{"compound": "Sc2CS", "space_group": "R3m, rhombohedral", "system": "ε_biax = +2% in the (0001) plane", "method": "LDA (VWN)", "remark": "doubtful: the gap is so narrow that the bands may be crossed or inverted", "calculated smallest direct gap [eV]": 0.585}
{"compound": "Zn2GeSiN4", "space_group": "I-42m, tetragonal", "system": "uniaxial [001] strain of -3%, laterally clamped", "method": "DFT-HSE06", "calculated smallest direct gap [eV]": 3.499}
{"compound": "wurtzite magnesium telluride", "space_group": "P63mc, hexagonal", "system": "+3% shear, axes [11-20] and [1-100]", "measured": "unstrained MgTe (β, wurtzite, P63mc): band gap = 3.49 eV (direct)", "method": "DFT-PBEsol", "calculated smallest direct gap [eV]": 2.342}
{"compound": "RbKAuAs", "space_group": "Ama2, orthorhombic", "system": "pressure: 1.5 GPa", "method": "DD-RSH-CAM", "calculated smallest direct gap [eV]": 2.060}
{"compound": "rhombohedral tungsten disulphide", "system": "uniaxial [1-100] strain of +2.4%, laterally clamped", "measured": "unstrained WS2 (3R, R3m): smallest direct gap = 2.06 eV (77 K, A exciton transition energy, exciton binding not added)", "method": "HSE06+D3(BJ)", "calculated smallest direct gap [eV]": 2.145}
{"compound": "Ga4AlSb3As2", "space_group": "Imm2, orthorhombic", "method": "DFT-HSE06", "calculated smallest direct gap [eV]": 0.824, "hole mass (harmonic mean over directions) [m_e]": 0.127}
{"compound": "BaSr2Pb3S6", "space_group": "C2/m", "method": "DFT-HSE06", "calculated smallest direct gap [eV]": 2.486}
{"compound": "InAl3Se4", "space_group": "P63mc, hexagonal", "system": "pressure: 1.5 GPa", "method": "optB88-vdW", "calculated smallest direct gap [eV]": 1.579}
{"compound": "LiBiO2", "space_group": "C2/c, monoclinic", "method": "revM06", "calculated smallest direct gap [eV]": 4.559}
{"compound": "ZnHgS2", "space_group": "Pmn21, orthorhombic", "system": "ε_biax = -1.5% in the (001) plane", "method": "DFT-HSE06", "calculated smallest direct gap [eV]": 1.497}
{"compound": "Ga2BP3", "space_group": "P3m1, trigonal", "system": "uniaxial [0001] strain of +1.2%", "method": "GLLB-SC", "calculated smallest direct gap [eV]": 1.579}
{"compound": "KNa2Sb", "space_group": "Fm-3m, cubic", "measured": "band gap = 1.0 eV", "method": "DFT (LDA)", "calculated smallest direct gap [eV]": 0.929}